Simulation summary

Formula  Symmetry  Functional  Remark  Mixing energy relative to HfRuCoAl and ZrRuCoAl in the F-43m structure [meV/atom]
Hf2ZrRu3Co3Al3  Imm2, #44  DFT (LDA)  doubtful: it includes the strain energy of another functional's geometry  0.401